First-principles data

With DFT-r2SCAN, we obtain for an O atom (bonded to 1 In, 1 Ga and 2 Zn; 3.09 Å from the defect) at an O vacancy (charge +2; the missing O was bonded to 3 In; nearest metals In at 2.3 Å, In at 2.5 Å, In at 2.7 Å, In at 3.2 Å and Ga at 3.5 Å) in amorphous InGaZnO4 (cooled at 270 K/ps) (remark: not checked against measurements; a learned potential made the glass; without the cell's charged background, about 0.2 eV higher per unit of positive charge; with the core hole its sign may differ) an O 1s binding energy shift in the initial-state approximation, relative to the O mean in the pristine film of 0.35 eV and an initial-state contribution to the O 1s binding energy shift, referenced to the same atom with no defect present of -0.01 eV.